First-principles data

At the r²SCAN level, ordered PbS0.5Se0.5 in P-1, #2 shows a mass per unit volume of 7.786 g/cm^3, a mean nearest-neighbour (NN) spacing of 3.016 Å, a lattice constant a of 4.294 Å, a lattice parameter b of 4.296 Å, a unit-cell edge length c of 7.434 Å and an average nearest-neighbor distance at the 4-coordinate Pb site of 3.018 Å.
At the PW91 level, BiLuO3 in I4/mcm, #140 (remark: doubtful: it includes the strain energy of another functional's geometry) shows a formation energy of -1.6 eV per atom.
According to AM05, CdKSb in P4/nmm, #129 (+1.5% uniaxial strain along [110]) (remark: without LO-TO splitting) has a top zone-centre optical mode of 141 cm^-1.
According to PBE, CN4Si3V2 in R-3m, #166 (remark: doubtful: it includes the strain energy of another functional's geometry) has a formation energy of -0.3 eV per atom.
According to r²SCAN, AgAu2Sb in Amm2, #38 has a formation energy of 0.1 eV per atom.
According to LDA, B3CoNi2 in C2/m, #12 (at 1.5 GPa) has an atomic volume of 7 Å³ per atom.
At the PBE level, CdNa2O4Sn in P-6m2, #187 shows a CBM effective mass of 0.14 mₑ.
At the PBE+U level, Co2OS in P-4m2 (no spin) shows a calculated Eg of 0.0 eV.